Computed values

Compound	Symmetry	System	Method	Remark	Formation energy E_f [eV]
K2AgBiSb2	P-4m2	neutral Sb vacancy, 24-atom cell, from the pure elements	PET-OMat-S (machine-learned potential)	-	0.70
In5AlN6	P3m1	neutral N interstitial, 36-atom cell, from the pure elements	PBE	-	2.01
CGeSi₄	P3m1	neutral Si vacancy (site 4 of 4), 24 atoms per supercell, pure elements as reference	MACE-MPA-0 (machine-learned potential)	-	0.80
MoSeTe₃W	P3m1	neutral Mo vacancy, 24 atoms per supercell, pure elements as reference	PET-OMAD-S (machine-learned potential)	doubtful: it includes the strain energy of another functional's geometry	3.26
Sn3SiO8	Cmmm	neutral Sn vacancy (site 1 of 2), 24-atom cell, from the pure elements	PBE+D3	doubtful: it includes the strain energy of another functional's geometry	9.46
CN₃Zr₄	C2/m	neutral N interstitial, 32 atoms per supercell, pure elements as reference	PBEsol	-	2.00
C₂HfSi	R3m	neutral antisite Si on the Hf sublattice, 28 atoms per supercell, pure elements as reference	LDA	doubtful: it includes the strain energy of another functional's geometry	0.61
Ge₁₁Si₃	P1	neutral Si interstitial, in the silicon-rich limit, using a cell of 42 atoms	PBE	doubtful: it includes the strain energy of another functional's geometry	3.92